crystal & case & functional & remark & log10 of the rate constant of the reaction from the adsorbed state in s⁻¹ (250 °C) \\
\hline
amorphous HfO2 with 6.7 OH per nm² & reaction O-H* + Hf(NMe2)4 → O-Hf(NMe2)3* + HNMe2 (Hf(NMe2)4 = tetrakis(dimethylamido)hafnium) at a full inhibitor layer of benzoic acid (bound by PhCOOH + OH* → C7H5O2* + H2O; 5.0 per nm²), less one molecule per cell,, 1.19 nm² cell, gas at 10 Pa & transition-state theory on HSE06-D3(BJ)//r2SCAN+rVV10 & not checked against measurements; a higher saddle may lie on the way; a surface atom is drawn up, over an unknown barrier; an unconfirmed saddle; one patch of a glass that a learned potential made; the inhibitors move aside, over an unknown barrier; with estimated vibrations & -18.7 \\